Simulation summary

compound & space group & system & method & remark & result \\
\hline
4H-SiC & P6_3mc & sulfur–fluorine defect pair (S_C–F_i), 4H polytype, charge 0, spin 1/2, on the hexagonal site of C, about Cs symmetry, nucleus: F with 3 Si at 1.88 to 1.95 Å, part of the defect, 4.38 Å from the atom with the most spin & HSE06 hybrid DFT & probably depends on the cell's size; in a test radical the isotropic part was over 25% off the all-electron value & isotropic ¹⁹F hyperfine coupling a 4.22 MHz; axial ¹⁹F hyperfine coupling b (A∥ = a + 2b) 3.01 MHz \\
diamond-cubic Ge & Fd-3m & vacancy of Ge next to interstitial F, at the measured lattice, charge -1, spin 1, about Cs symmetry, nucleus: F with 1 Ge at 1.81 Å, part of the defect, 2.73 Å from the atom with the most spin & DD-PBE0 on HSE06 geometries & the ground state is unsure; probably depends on the cell's size & isotropic ¹⁹F hyperfine coupling a 47.8 MHz; axial ¹⁹F hyperfine coupling b (A∥ = a + 2b) -7.63 MHz; net spin on the atom (in its Voronoi cell) 0.048 electrons \\
GaN & - & beryllium–fluorine defect pair (Be_Ga–F_i), charge -1, spin 1/2, about Cs symmetry, nucleus: F with 1 Be at 1.54 Å, part of the defect, 2.05 Å from the atom with the most spin & PBEsol on HSE06 geometries & in a test radical the isotropic part was over 25% off the all-electron value & isotropic ¹⁹F hyperfine coupling a 424 MHz; axial ¹⁹F hyperfine coupling b (A∥ = a + 2b) 238 MHz \\
bixbyite Y2O3 & - & calcium–fluorine defect pair (Ca_Y–F_O), charge -1, spin 1/2, on the Y site with 6 O at a mean 2.28 Å, about C1 symmetry, nucleus: F with 1 Ca at 2.30 Å and 3 Y at 2.34 to 2.42 Å, part of the defect, 2.34 Å from the atom with the most spin & HSE06 hybrid DFT & in a test radical the isotropic part was over 25% off the all-electron value & isotropic ¹⁹F hyperfine coupling a 205 MHz; axial ¹⁹F hyperfine coupling b (A∥ = a + 2b) 30.4 MHz \\
zircon-type ZrSiO4 & - & fluorine–vacancy defect pair (F_O–V_O), charge -2, spin 1/2, about Cs symmetry, nucleus: F with 2 Zr at 2.08 to 2.26 Å, part of the defect, 4.32 Å from the atom with the most spin & DD-PBE0 on HSE06 geometries & - & isotropic ¹⁹F hyperfine coupling a -38.2 MHz; axial ¹⁹F hyperfine coupling b (A∥ = a + 2b) -3.87 MHz; net spin on the atom (in its Voronoi cell) -0.003 electrons \\
α-quartz GeO2 & P3_121 & fluorine–yttrium defect pair (F_O–Y_Ge), charge -1, spin 1/2, about C1 symmetry, nucleus: F with 1 Y at 2.16 Å and 1 Ge at 2.17 Å, part of the defect, 2.17 Å from the atom with the most spin & r²SCAN on HSE06 geometries & this charge is never the stable one; in a test radical the isotropic part was over 25% off the all-electron value & isotropic ¹⁹F hyperfine coupling a 608 MHz; axial ¹⁹F hyperfine coupling b (A∥ = a + 2b) 213 MHz \\
HfZrO4 & Pc & F on O's site next to Ti on Hf's site, polar orthorhombic phase, Hf and Zr in alternate (001) planes, charge 0, spin 1/2, on the O site with 2 Hf and 1 Zr at a mean 2.11 Å, about C1 symmetry, nucleus: F with 1 Ti at 2.15 Å, 1 Hf at 2.27 Å and 1 Zr at 2.29 Å, part of the defect, 2.15 Å from the atom with the most spin & DD-PBE0 on HSE06 geometries & - & isotropic ¹⁹F hyperfine coupling a -3.51 MHz; axial ¹⁹F hyperfine coupling b (A∥ = a + 2b) 10.8 MHz; net spin on the atom (in its Voronoi cell) 0.015 electrons \\
A-type La2O3 & - & fluorine–silicon defect pair (F_O–Si_La), charge +1, spin 1/2, on the O site with 6 La at a mean 2.73 Å, about C1 symmetry, nucleus: F with 5 La at 2.55 to 2.89 Å, part of the defect, 2.73 Å from the atom with the most spin & DD-PBE0 on HSE06 geometries & this charge is never the stable one; the cell is far too small for this state & isotropic ¹⁹F hyperfine coupling a 2.40 MHz; axial ¹⁹F hyperfine coupling b (A∥ = a + 2b) -0.43 MHz; net spin on the atom (in its Voronoi cell) 0.002 electrons \\